DFT results

- AsCd$_2$I (space group P$\bar{6}$m2): LAK (remark: doubtful: it includes the strain energy of another functional's geometry) heat of formation -0.29 eV/atom
- AuIn$_2$Sn$_2$ (space group C2/c): PBE heat of formation -0.10 eV/atom
- As$_2$Cl$_2$NbTi (space group P2/m): SevenNet-l3i5 (machine-learned potential) heat of formation -0.84 eV/atom
- B20 CoSi (space group P213): PBE heat of formation -0.51 eV/atom [lab value: formation enthalpy = -24 kcal/mol (FeSi type)]
- ordered Ba$_{0.5}$Ca$_{0.5}$Al$_4$ (space group Cmmm): MACE-MPA-0 (machine-learned potential) heat of formation -0.21 eV/atom
- SrSnO2 (space group Cmc21): rVV10 heat of formation -2.15 eV/atom
- CoFePdRh (space group Pmmm): PET-OMat-S (machine-learned potential) heat of formation 0.01 eV/atom
- Ba$_2$GaO$_6$Os (space group Fm$\bar{3}$m): PBEsol (remark: not the ground state) heat of formation -2.08 eV/atom
- SnGeSi2O8 (space group P2/m): PBEsol (remark: doubtful: it includes the strain energy of another functional's geometry) heat of formation -2.15 eV/atom
- PdNi3Si4 (space group Pm): r2SCAN heat of formation -0.46 eV/atom
- ReSSe$_3$W, two-dimensional structure: RPBE+SOC (remark: doubtful: it includes the strain energy of another functional's geometry) heat of formation -0.28 eV/atom
- Hf$_4$Si$_6$Ta$_5$Zr (space group P3): PBE (remark: doubtful: it includes the strain energy of another functional's geometry) heat of formation -0.59 eV/atom
- FeGe$_5$O$_{14}$Sr$_3$ (space group C2): PBE+U heat of formation -2.49 eV/atom
- AsNbO$_4$ (space group P$\bar{4}$m2): PBE (remark: doubtful: it includes the strain energy of another functional's geometry) heat of formation -1.74 eV/atom
- perovskite CdO$_3$Sn: PBE+D3(BJ) heat of formation -1.33 eV/atom
- Co$_4$Fe$_3$Ni (space group Amm2): revPBE (remark: doubtful: it includes the strain energy of another functional's geometry) heat of formation 0.08 eV/atom
- Al3PN2 (space group Cmc21): MACE-MPA-0 (machine-learned potential) heat of formation -1.06 eV/atom
- C$_6$Mn$_{20}$V$_3$ (space group Fm$\bar{3}$m): PBE heat of formation -0.13 eV/atom
- Cu$_2$Ni$_6$PdSn$_3$ (space group P$\bar{3}$m1): r²SCAN+rVV10 heat of formation -0.15 eV/atom
- AlBiTe$_2$Zr$_2$ (space group P$\bar{4}$m2): MACE-MPA-0 (machine-learned potential) heat of formation -0.63 eV/atom
- Al$_4$As$_2$Ga$_3$Sb$_5$ (space group R3m): PBEsol heat of formation -0.14 eV/atom
- Au8O3S (space group P-42m): r²SCAN+D3(BJ) (remark: doubtful: it includes the strain energy of another functional's geometry) heat of formation 0.08 eV/atom
- ordered Ga$_{0.5}$Al$_{0.5}$P$_{0.5}$Sb$_{0.5}$ (space group R3m): PBE heat of formation -0.28 eV/atom
- ordered CaZr$_{0.5}$Ti$_{0.5}$O$_3$ (space group P4/mmm): r2SCAN heat of formation -3.37 eV/atom